ScMgIn6 (P4/mmm) by r²SCAN -> unscreened Drude plasma frequency ħω_p 6.53 eV, lowest unscreened intraband plasma energy over electric-field directions 6.45 eV, energy of the lowest plasmon mode 11.79 eV, −ε1/ε2 at 633 nm 1.0, solar absorptance of an opaque sample 21 %, visible light transmittance of a 10 nm film 16 %
hexagonal La-Cu-Au-In compound La₃CuAu₂In₃ (P6̄2m, no. 189) by r²SCAN -> unscreened Drude plasma frequency ħω_p 2.93 eV, lowest unscreened intraband plasma energy over electric-field directions 2.19 eV, energy of the lowest plasmon mode 12.43 eV, −ε1/ε2 at 633 nm 0.23, solar absorptance of an opaque sample 41 %, visible light transmittance of a 10 nm film 25 %
hexagonal tin tantalum telluride SnTaTe₂ (P6₃/mmc, no. 194) by r2SCAN+rVV10 -> unscreened Drude plasma frequency ħω_p 3.52 eV, lowest unscreened intraband plasma energy over electric-field directions 1.98 eV, energy of the lowest plasmon mode 17.52 eV, solar absorptance of an opaque sample 53 %, visible light transmittance of a 10 nm film 34 %, spectral width of the hyperbolic regime 0.00 eV
orthorhombic Sc-Mg-In-Sn compound ScMgInSn (Pmmm, no. 47) by r²SCAN -> unscreened Drude plasma frequency ħω_p 5.61 eV, lowest unscreened intraband plasma energy over electric-field directions 5.53 eV, energy of the lowest plasmon mode 13.11 eV, −ε1/ε2 at 633 nm 0.42, solar absorptance of an opaque sample 36 %, visible light transmittance of a 10 nm film 21 %
Fe6Co (R-3) by r²SCAN -> unscreened Drude plasma frequency ħω_p 6.29 eV, energy of the lowest plasmon mode 7.03 eV, −ε1/ε2 at 633 nm 0.10, solar absorptance of an opaque sample 38 %, visible light transmittance of a 10 nm film 24 %, spectral width of the hyperbolic regime 0.00 eV
tetragonal Sc-Mg-Zr compound Sc₃Mg₂Zr (P4/mmm, no. 123) by r²SCAN -> unscreened Drude plasma frequency ħω_p 3.24 eV, lowest unscreened intraband plasma energy over electric-field directions 2.09 eV, energy of the lowest plasmon mode 13.07 eV, −ε1/ε2 at 633 nm 0.35, solar absorptance of an opaque sample 40 %, visible light transmittance of a 10 nm film 31 %
rhombohedral yttrium indium arsenide Y₂InAs (R3̄m, no. 166) by r2SCAN+rVV10 -> unscreened Drude plasma frequency ħω_p 3.99 eV, lowest unscreened intraband plasma energy over electric-field directions 3.25 eV, energy of the lowest plasmon mode 13.98 eV, solar absorptance of an opaque sample 55 %, visible light transmittance of a 10 nm film 34 %, spectral width of the hyperbolic regime 0.00 eV
monoclinic barium lanthanum aluminum antimonide Ba₂LaAl₂Sb₄ (C2/m, no. 12) by r2SCAN+rVV10 -> unscreened Drude plasma frequency ħω_p 2.37 eV, lowest unscreened intraband plasma energy over electric-field directions 1.27 eV, energy of the lowest plasmon mode 11.48 eV, solar absorptance of an opaque sample 63 %, visible light transmittance of a 10 nm film 38 %, spectral width of the hyperbolic regime 0.13 eV
La4CuAu2Sb8 (I-42m) by r2SCAN+rVV10 -> unscreened Drude plasma frequency ħω_p 4.44 eV, lowest unscreened intraband plasma energy over electric-field directions 2.18 eV, energy of the lowest plasmon mode 13.85 eV, solar absorptance of an opaque sample 47 %, visible light transmittance of a 10 nm film 28 %, spectral width of the hyperbolic regime 0.00 eV
monoclinic Hf-Cu-Bi compound Hf₂CuBi (P2₁/m, no. 11) by r²SCAN -> unscreened Drude plasma frequency ħω_p 3.34 eV, lowest unscreened intraband plasma energy over electric-field directions 1.88 eV, energy of the lowest plasmon mode 15.93 eV, solar absorptance of an opaque sample 51 %, visible light transmittance of a 10 nm film 28 %, spectral width of the hyperbolic regime 0.00 eV
ScHf2Zn6 (P6/mmm) by r²SCAN -> unscreened Drude plasma frequency ħω_p 4.37 eV, lowest unscreened intraband plasma energy over electric-field directions 3.90 eV, energy of the lowest plasmon mode 15.32 eV, −ε1/ε2 at 633 nm 0.23, solar absorptance of an opaque sample 45 %, visible light transmittance of a 10 nm film 37 %
tetragonal hafnium platinum germanide HfPt₅Ge (P4/mmm, no. 123) by r²SCAN -> unscreened Drude plasma frequency ħω_p 2.92 eV, lowest unscreened intraband plasma energy over electric-field directions 2.84 eV, energy of the lowest plasmon mode 22.45 eV, solar absorptance of an opaque sample 44 %, visible light transmittance of a 10 nm film 11 %, spectral width of the hyperbolic regime 0.00 eV
cubic Sc-Mg-Pt-Zn compound ScMgPtZn (F4̄3m, no. 216) by r²SCAN -> unscreened Drude plasma frequency ħω_p 5.88 eV, energy of the lowest plasmon mode 13.04 eV, −ε1/ε2 at 633 nm 1.1, solar absorptance of an opaque sample 35 %, visible light transmittance of a 10 nm film 51 %, interband ε2 averaged over 800–2500 nm 33
hexagonal tantalum chromium silicide Ta₂Cr₃Si (P6₃/mmc, no. 194) by r²SCAN -> unscreened Drude plasma frequency ħω_p 2.59 eV, energy of the lowest plasmon mode 22.04 eV, solar absorptance of an opaque sample 39 %, visible light transmittance of a 10 nm film 14 %, spectral width of the hyperbolic regime 0.00 eV, interband ε2 averaged over 800–2500 nm 50
tetragonal strontium americium vanadium oxide SrAmVO₄ (I4mm, no. 107) by r2SCAN+U -> unscreened Drude plasma frequency ħω_p 1.34 eV, lowest unscreened intraband plasma energy over electric-field directions 0.30 eV, energy of the lowest plasmon mode 1.65 eV, photon-energy span of the clear window above the plasmon 1.53 eV, solar absorptance of an opaque sample 74 %, visible light transmittance of a 10 nm film 96 %
Hf2Pt3Zn (P4mm) by r²SCAN -> unscreened Drude plasma frequency ħω_p 4.03 eV, lowest unscreened intraband plasma energy over electric-field directions 2.90 eV, energy of the lowest plasmon mode 13.71 eV, solar absorptance of an opaque sample 54 %, visible light transmittance of a 10 nm film 27 %, spectral width of the hyperbolic regime 0.00 eV
tetragonal calcium silver aluminum germanide Ca₂Ag₃AlGe₄ (P4̄m2, no. 115) by r²SCAN -> unscreened Drude plasma frequency ħω_p 4.65 eV, lowest unscreened intraband plasma energy over electric-field directions 1.51 eV, energy of the lowest plasmon mode 13.74 eV, solar absorptance of an opaque sample 43 %, visible light transmittance of a 10 nm film 28 %, spectral width of the hyperbolic regime 0.76 eV
HfZrPd4In2 (P-6m2) by r²SCAN -> unscreened Drude plasma frequency ħω_p 4.61 eV, lowest unscreened intraband plasma energy over electric-field directions 3.92 eV, energy of the lowest plasmon mode 12.42 eV, solar absorptance of an opaque sample 48 %, visible light transmittance of a 10 nm film 28 %, spectral width of the hyperbolic regime 0.00 eV
PdAg6Au5 (C2/m) by r²SCAN -> unscreened Drude plasma frequency ħω_p 7.60 eV, lowest unscreened intraband plasma energy over electric-field directions 7.26 eV, −ε1/ε2 at 633 nm 1.6, solar absorptance of an opaque sample 22 %, visible light transmittance of a 10 nm film 47 %, spectral width of the hyperbolic regime 0.00 eV
cubic vanadium gold nitride V₃AuN (Pm3̄m, no. 221) by r²SCAN -> unscreened Drude plasma frequency ħω_p 3.00 eV, energy of the lowest plasmon mode 11.91 eV, solar absorptance of an opaque sample 45 %, visible light transmittance of a 10 nm film 18 %, interband ε2 averaged over 800–2500 nm 30
rhombohedral hafnium bismuth phosphide Hf₂BiP (R3m, no. 160) by r²SCAN -> unscreened Drude plasma frequency ħω_p 1.60 eV, lowest unscreened intraband plasma energy over electric-field directions 1.28 eV, energy of the lowest plasmon mode 18.63 eV, solar absorptance of an opaque sample 46 %, visible light transmittance of a 10 nm film 20 %, spectral width of the hyperbolic regime 0.00 eV
orthorhombic Sr-Al-Sn compound Sr₂AlSn₂ (Ibam, no. 72) by r²SCAN -> unscreened Drude plasma frequency ħω_p 2.52 eV, lowest unscreened intraband plasma energy over electric-field directions 1.39 eV, energy of the lowest plasmon mode 11.63 eV, solar absorptance of an opaque sample 58 %, visible light transmittance of a 10 nm film 34 %, spectral width of the hyperbolic regime 0.00 eV
orthorhombic hafnium niobium germanide Hf₂NbGe₆ (C222, no. 21) by r²SCAN -> unscreened Drude plasma frequency ħω_p 4.54 eV, lowest unscreened intraband plasma energy over electric-field directions 4.32 eV, energy of the lowest plasmon mode 18.65 eV, solar absorptance of an opaque sample 41 %, visible light transmittance of a 10 nm film 15 %, spectral width of the hyperbolic regime 0.00 eV
cubic Ca-Ag-Sn compound CaAg₄Sn₁₂ (Im3̄, no. 204) by r²SCAN -> unscreened Drude plasma frequency ħω_p 3.08 eV, energy of the lowest plasmon mode 12.34 eV, −ε1/ε2 at 633 nm 0.86, solar absorptance of an opaque sample 27 %, visible light transmittance of a 10 nm film 18 %, interband ε2 averaged over 800–2500 nm 77